DFT results

B3 Mo1 (R-3m, #166)
functional: SevenNet-0 (machine-learned potential)
volume: 9.2 Å³/atom